Q: What does harmonic transition-state theory on rev-vdW-DF2 give for the reaction Rh(C2H4)2(Cp)* → Rh(cyclo[CCHCHCHCH])(C2H4)2* + H* on Rh(111) precovered with 5.1 H per nm² (slab area 1.57 × 10⁻¹⁴ cm² per cell) (remark: this method missed its lab check on clean surfaces' barriers; may be too fast, as any rise to the separated fragments isn't counted)?
A: The log₁₀ of the forward rate constant kf (s⁻¹) at 200 °C is 8.0, the log₁₀ of the forward rate constant kf (s⁻¹) at 300 °C is 8.9 and the log₁₀ of the forward rate constant kf (s⁻¹) at 400 °C is 9.6.

Task: estimate the harmonic transition-state theory on RPBE//rev-vdW-DF2 result for splitting of chemisorbed SiClI into adsorbed SiCl and an iodine adatom on Si-terminated Mo3Si(110).
Answer: log₁₀ of the forward rate constant kf (s⁻¹) at 200 °C 11.0, log₁₀ of the forward rate constant kf (s⁻¹) at 300 °C 11.3, log₁₀ of the forward rate constant kf (s⁻¹) at 400 °C 11.6 and log10 of the site-normalized backward rate constant in s⁻¹ at unit coverages, 300 °C 9.6

Task: estimate the harmonic transition-state theory on r2SCAN+rVV10//rev-vdW-DF2 result for the surface reaction Al(CH3CH(CH2)CH3)Br(ads) → AlBr(ads) + CH3CH(CH2)CH3(ads) on aluminum-terminated Al3Ta(110) (remark: the same calculation in rev-vdW-DF2 missed its lab check on barriers).
Answer: log₁₀ of the forward rate constant kf (s⁻¹) at 200 °C 0.5, log₁₀ of the forward rate constant kf (s⁻¹) at 300 °C 2.6 and log₁₀ of the forward rate constant kf (s⁻¹) at 400 °C 4.0

Q: What does harmonic transition-state theory on optB88-vdW//rev-vdW-DF2 give for *Al(C2H5)3 + *CuI → *Al(C2H5)3I + *Cu on Al-terminated θ-phase CuAl2(001) (remark: the same calculation in rev-vdW-DF2 missed its lab check on barriers; the surface itself rearranges; further bonds break past the saddle)?
A: The common logarithm of the rate constant of the forward reaction in s⁻¹ per site, at 200 °C and unit coverages is 6.2, the common logarithm of the rate constant of the forward reaction in s⁻¹ per site, at 300 °C and unit coverages is 7.1, the common logarithm of the rate constant of the forward reaction in s⁻¹ per site, at 400 °C and unit coverages is 7.8 and the log10 of the site-normalized backward rate constant in s⁻¹ at unit coverages, 300 °C is 9.4.

Task: estimate the harmonic transition-state theory on optB88-vdW//rev-vdW-DF2 result for Mo(HBr)N* dissociation to MoN* + HBr* on β-Mo2N(001) (Mo/N termination) (remark: the same calculation in rev-vdW-DF2 missed its lab check on barriers).
Answer: log₁₀ of the forward rate constant kf (s⁻¹) at 200 °C 10.4, log₁₀ of the forward rate constant kf (s⁻¹) at 300 °C 10.8, log₁₀ of the forward rate constant kf (s⁻¹) at 400 °C 11.0 and log10 of the site-normalized backward rate constant in s⁻¹ at unit coverages, 300 °C 12.3

Q: What does harmonic transition-state theory on r2SCAN+rVV10//rev-vdW-DF2 give for the bond-breaking step H2O* → OH* + H* on oxygen-precovered molybdenum (110), 10.7 O nm⁻² (slab area 1.12 × 10⁻¹⁴ cm² per cell) (remark: the same calculation in rev-vdW-DF2 missed its lab check on clean surfaces' barriers; the layer rearranges into a lower form than its reference; the layer has a lower arrangement that the search missed; counts from the reactant's rearranged layer)?
A: The log₁₀ of the forward rate constant kf (s⁻¹) at 200 °C is 5.6, the log₁₀ of the forward rate constant kf (s⁻¹) at 300 °C is 6.8, the log₁₀ of the forward rate constant kf (s⁻¹) at 400 °C is 7.7 and the log10 of the site-normalized backward rate constant in s⁻¹ at unit coverages, 300 °C is -2.8.

Q: What does harmonic transition-state theory on r2SCAN+rVV10//rev-vdW-DF2 give for the reaction CH3CH2OH* + N(CH3)2* → HN(CH3)2* + CH3CH2O* on W(110) (remark: the same calculation in rev-vdW-DF2 missed its lab check on barriers)?
A: The common logarithm of the rate constant of the forward reaction in s⁻¹ per site, at 200 °C and unit coverages is 7.4, the common logarithm of the rate constant of the forward reaction in s⁻¹ per site, at 300 °C and unit coverages is 8.3, the common logarithm of the rate constant of the forward reaction in s⁻¹ per site, at 400 °C and unit coverages is 9.0 and the log10 of the site-normalized backward rate constant in s⁻¹ at unit coverages, 300 °C is 1.9.

Task: estimate the harmonic transition-state theory on rev-vdW-DF2 result for the formation of Al(Me-amd)(CH3)* and CH3* from Al(Me-amd)(CH3)2* at the Al/Sc-terminated (111) surface of Al3Sc (Me-amd: N,N'-dimethylacetamidinate) (remark: this method missed its lab check on barriers).
Answer: log₁₀ of the forward rate constant kf (s⁻¹) at 200 °C 8.2, log₁₀ of the forward rate constant kf (s⁻¹) at 300 °C 9.2, log₁₀ of the forward rate constant kf (s⁻¹) at 400 °C 9.9, log10 of the site-normalized backward rate constant in s⁻¹ at unit coverages, 300 °C 5.6 and log10 of the reactive sticking coefficient at 300 °C -0.8

Q: What does harmonic transition-state theory on RPBE//rev-vdW-DF2 give for the reaction SiH2OCH(CH2N(CH3)2)(CH3)* → SiHOCH(CH2N(CH3)2)(CH3)* + H* on Ni/Si-terminated NiSi(010) (axes b < a < c) (remark: further bonds break past the saddle)?
A: The log₁₀ of the forward rate constant kf (s⁻¹) at 200 °C is 11.5, the log₁₀ of the forward rate constant kf (s⁻¹) at 300 °C is 11.9, the log₁₀ of the forward rate constant kf (s⁻¹) at 400 °C is 12.1 and the log10 of the site-normalized backward rate constant in s⁻¹ at unit coverages, 300 °C is 6.6.

Q: What does harmonic transition-state theory on optB88-vdW//rev-vdW-DF2 give for the reaction dmpd* + O* → CH3C(CH)CHC(CH2)CH3* + OH* on Ru(0001) (dmpd: 2,4-dimethylpentadienyl) (remark: the same calculation in rev-vdW-DF2 missed its lab check on barriers)?
A: The common logarithm of the rate constant of the forward reaction in s⁻¹ per site, at 200 °C and unit coverages is -1.6, the common logarithm of the rate constant of the forward reaction in s⁻¹ per site, at 300 °C and unit coverages is 1.0, the common logarithm of the rate constant of the forward reaction in s⁻¹ per site, at 400 °C and unit coverages is 2.8 and the log10 of the site-normalized backward rate constant in s⁻¹ at unit coverages, 300 °C is 3.4.

Task: estimate the harmonic transition-state theory on optB88-vdW//rev-vdW-DF2 result for the reaction CH3C(CH3)O* → CH3CCH3* + O* on Si-terminated C54-TiSi2(111) (remark: the same calculation in rev-vdW-DF2 missed its lab check on barriers).
Answer: log₁₀ of the forward rate constant kf (s⁻¹) at 200 °C 8.7, log₁₀ of the forward rate constant kf (s⁻¹) at 300 °C 9.5, log₁₀ of the forward rate constant kf (s⁻¹) at 400 °C 10.1, log10 of the site-normalized backward rate constant in s⁻¹ at unit coverages, 300 °C 3.9 and log10 of the reactive sticking coefficient at 300 °C 0.0

Q: What does harmonic transition-state theory on optB88-vdW//rev-vdW-DF2 give for splitting of chemisorbed SiClI into adsorbed SiI and a chlorine adatom on Si-terminated CoSi2(111) (remark: the same calculation in rev-vdW-DF2 missed its lab check on barriers)?
A: The log₁₀ of the forward rate constant kf (s⁻¹) at 200 °C is 5.8, the log₁₀ of the forward rate constant kf (s⁻¹) at 300 °C is 7.0, the log₁₀ of the forward rate constant kf (s⁻¹) at 400 °C is 7.9 and the log10 of the site-normalized backward rate constant in s⁻¹ at unit coverages, 300 °C is 8.6.

Q: What does harmonic transition-state theory on rev-vdW-DF2 give for the decomposition of surface-bound CH3NHCH2 to surface-bound CH3NHCH and hydrogen adatom on Ni(111) (remark: this method missed its lab check on barriers)?
A: The log₁₀ of the forward rate constant kf (s⁻¹) at 200 °C is 8.2, the log₁₀ of the forward rate constant kf (s⁻¹) at 300 °C is 9.0, the log₁₀ of the forward rate constant kf (s⁻¹) at 400 °C is 9.6 and the log10 of the site-normalized backward rate constant in s⁻¹ at unit coverages, 300 °C is 7.9.

Q: What does harmonic transition-state theory on rev-vdW-DF2 give for Co(CH2CHCH2)(CO)* dissociation into Co(CO)* and CH2CHCH2* on the Al/Co-terminated CoAl(110) surface (remark: this method missed its lab check on barriers; a structure isn't fully relaxed)?
A: The log₁₀ of the forward rate constant kf (s⁻¹) at 200 °C is 5.0, the log₁₀ of the forward rate constant kf (s⁻¹) at 300 °C is 6.6, the log₁₀ of the forward rate constant kf (s⁻¹) at 400 °C is 7.7 and the log10 of the site-normalized backward rate constant in s⁻¹ at unit coverages, 300 °C is 7.0.

Q: What does harmonic transition-state theory on r2SCAN+rVV10//rev-vdW-DF2 give for splitting of chemisorbed SiClF3 into adsorbed SiF3 and a chlorine adatom on Si-terminated Mo5Si3(110) (remark: the same calculation in rev-vdW-DF2 missed its lab check on barriers)?
A: The log₁₀ of the forward rate constant kf (s⁻¹) at 200 °C is 6.1, the log₁₀ of the forward rate constant kf (s⁻¹) at 300 °C is 7.1, the log₁₀ of the forward rate constant kf (s⁻¹) at 400 °C is 7.8, the log10 of the site-normalized backward rate constant in s⁻¹ at unit coverages, 300 °C is -4.4 and the log10 of the reactive sticking coefficient at 300 °C is -6.2.

Task: estimate the harmonic transition-state theory on optB88-vdW//rev-vdW-DF2 result for the decomposition of surface-bound CH2CCCH2CHC to surface-bound CH2CCCHCHC and hydrogen adatom on Ir(211) (remark: the same calculation in rev-vdW-DF2 missed its lab check on barriers).
Answer: log₁₀ of the forward rate constant kf (s⁻¹) at 200 °C 3.6, log₁₀ of the forward rate constant kf (s⁻¹) at 300 °C 5.4, log₁₀ of the forward rate constant kf (s⁻¹) at 400 °C 6.6 and log10 of the site-normalized backward rate constant in s⁻¹ at unit coverages, 300 °C 2.2

Task: estimate the harmonic transition-state theory on optB88-vdW//rev-vdW-DF2 result for O loss from MoO2* to give MoO* and O* on the Si-terminated (10-11) facet of hexagonal-phase MoSi2 (remark: the same calculation in rev-vdW-DF2 missed its lab check on barriers).
Answer: log₁₀ of the forward rate constant kf (s⁻¹) at 200 °C 3.5, log₁₀ of the forward rate constant kf (s⁻¹) at 300 °C 5.1, log₁₀ of the forward rate constant kf (s⁻¹) at 400 °C 6.2 and log10 of the site-normalized backward rate constant in s⁻¹ at unit coverages, 300 °C 8.2

Q: What does harmonic transition-state theory on RPBE//rev-vdW-DF2 give for the reaction TaF5* + SiI3* → TaF4* + SiFI3* on Si-terminated TaSi2(10-12) (remark: further bonds break past the saddle)?
A: The common logarithm of the rate constant of the forward reaction in s⁻¹ per site, at 200 °C and unit coverages is 3.0, the common logarithm of the rate constant of the forward reaction in s⁻¹ per site, at 300 °C and unit coverages is 4.6, the common logarithm of the rate constant of the forward reaction in s⁻¹ per site, at 400 °C and unit coverages is 5.8 and the log10 of the site-normalized backward rate constant in s⁻¹ at unit coverages, 300 °C is 8.4.

Task: estimate the harmonic transition-state theory on optB88-vdW//rev-vdW-DF2 result for the reaction SiH3OC(CF3)(CHC(CF3)(O))* → hfac* + SiH3* on Cu(111) (hfac: hexafluoroacetylacetonate) (remark: the same calculation in rev-vdW-DF2 missed its lab check on barriers; it probably has a faster way to split).
Answer: log₁₀ of the forward rate constant kf (s⁻¹) at 200 °C 6.2, log₁₀ of the forward rate constant kf (s⁻¹) at 300 °C 7.3, log₁₀ of the forward rate constant kf (s⁻¹) at 400 °C 8.2, log10 of the site-normalized backward rate constant in s⁻¹ at unit coverages, 300 °C 7.6 and log10 of the reactive sticking coefficient at 300 °C -3.1

Task: estimate the harmonic transition-state theory on rev-vdW-DF2 result for the reaction C2H6* → 2 CH3* on Si-terminated ZrSi2(021) (axes c < a < b) (remark: this method missed its lab check on barriers).
Answer: log₁₀ of the forward rate constant kf (s⁻¹) at 200 °C -9.4, log₁₀ of the forward rate constant kf (s⁻¹) at 300 °C -5.6, log₁₀ of the forward rate constant kf (s⁻¹) at 400 °C -2.9, log10 of the site-normalized backward rate constant in s⁻¹ at unit coverages, 300 °C -15.1 and log10 of the reactive sticking coefficient at 300 °C -17.8

Task: estimate the harmonic transition-state theory on r2SCAN+rVV10//rev-vdW-DF2 result for splitting of chemisorbed CH3CHCHC into adsorbed CH2CHCHC and a hydrogen adatom on Al-terminated RuAl(100) (remark: the same calculation in rev-vdW-DF2 missed its lab check on barriers; the barrier may be too low, as DFT didn't follow the whole path).
Answer: log₁₀ of the forward rate constant kf (s⁻¹) at 200 °C -0.7, log₁₀ of the forward rate constant kf (s⁻¹) at 300 °C 1.6, log₁₀ of the forward rate constant kf (s⁻¹) at 400 °C 3.3 and log10 of the site-normalized backward rate constant in s⁻¹ at unit coverages, 300 °C 6.1

Task: estimate the harmonic transition-state theory on RPBE//rev-vdW-DF2 result for the decomposition step of surface-bound cyclic C(CCH2)CCHCHCH to cyclic C(CCH)CCHCHCH plus adsorbed H on Al/Ni-terminated NiAl(110).
Answer: log₁₀ of the forward rate constant kf (s⁻¹) at 200 °C 5.3, log₁₀ of the forward rate constant kf (s⁻¹) at 300 °C 6.7, log₁₀ of the forward rate constant kf (s⁻¹) at 400 °C 7.7 and log10 of the site-normalized backward rate constant in s⁻¹ at unit coverages, 300 °C 6.7

Task: estimate the harmonic transition-state theory on optB88-vdW//rev-vdW-DF2 result for the reaction Rh(Me-amd)* → Rh(CH3NC(CH3)NCH2)* + H* on Al/Rh-terminated RhAl(110) (Me-amd: N,N'-dimethylacetamidinate) (remark: the same calculation in rev-vdW-DF2 missed its lab check on barriers; the barrier may be too low, as DFT didn't follow the whole path).
Answer: log₁₀ of the forward rate constant kf (s⁻¹) at 200 °C 7.6, log₁₀ of the forward rate constant kf (s⁻¹) at 300 °C 8.7, log₁₀ of the forward rate constant kf (s⁻¹) at 400 °C 9.5 and log10 of the site-normalized backward rate constant in s⁻¹ at unit coverages, 300 °C 6.4

Task: estimate the harmonic transition-state theory on RPBE//rev-vdW-DF2 result for Ta(HCl)(NH)Cl4* → Ta(NH)Cl4* + HCl* on the N-terminated ε-TaN(10-11) surface (remark: a lower path, on which other bonds change too, may exist; a reactant or product has no intact minimum; further bonds break past the saddle).
Answer: log₁₀ of the forward rate constant kf (s⁻¹) at 200 °C 5.2, log₁₀ of the forward rate constant kf (s⁻¹) at 300 °C 6.6 and log₁₀ of the forward rate constant kf (s⁻¹) at 400 °C 7.5